Computed values

RPBE ΔSCF on r2SCAN+rVV10 geometries gives a surface Ti atom (bonded to 8 Si, and to O of the adsorbate; level with the adsorbate-free surface's top heavy atom; one of 2 alike) beside intact adsorbed EtCOOH on bare C54-TiSi2(001) (coverage 0.64 per nm²) (remark: its lab check passed, but had no case like this; the thin slab distorts; the surface is metastable, as it has a lower form; a bond of the surface opens) a Ti 2p3/2 core-level shift with respect to the substrate line of 0.51 eV. PBEsol ΔSCF on r2SCAN+rVV10 geometries predicts that a surface Ti atom (bonded to H and 5 N; 0.1 Å below the adsorbate-free surface's top heavy atom; one of 4 alike) beside reacted trisilylamine (rearranged) on pristine TiN(100) (coverage 0.86 per nm²) (remark: its lab check passed, but had no case like this; other products may be lower) has a Ti 2p3/2 core-level shift with respect to the substrate line of -0.05 eV. HSE06 ΔSCF on r2SCAN+rVV10 geometries gives a surface Ti atom (bonded to 5 O, and to N of the adsorbate; 0.8 Å below the adsorbate-free surface's top heavy atom; one of 2 alike) beside the adsorbed product of the step Hf(NMe2)4 → Hf(NMe2)3* + NMe2* on bare (101) surface of anatase TiO2 (coverage 0.86 per nm²) (remark: its lab check passed, but had no case like this; the product may have lower forms; less sure, as electrons probably drifted into a level that the hole pulls down; less sure for a transition metal in a compound) a Ti 2p3/2 core-level shift with respect to the substrate line of -0.31 eV. r2SCAN ΔSCF on r2SCAN+rVV10 geometries gives a Ti atom (in Cl2Ti; bonded to 2 Cl, and to 4 Ru of the surface) of the adsorbed product of the step TiCl3* → TiCl2* + Cl* (earlier: TiCl4 dissociates at its bond to Cl) on pristine Ru(0001) (coverage 0.99 per nm²) (remark: not checked against measurements; the product may have lower forms; less sure for a transition metal in a compound) a XPS chemical shift of Ti 2p3/2 vs. Ti bonded to 4 Cl in TiCl4(g) (adsorbate-free surface work function added) of -5.65 eV, an initial-state Ti 2p3/2 binding energy shift (vs. Ti bound to 4 Cl in gaseous TiCl4, work function of the adsorbate-free surface added) of -2.18 eV and a final-state (FS) term of the Ti 2p3/2 CLS (ref. Ti bound to 4 Cl in TiCl4 gas, adsorbate-free surface WF added) of -3.47 eV.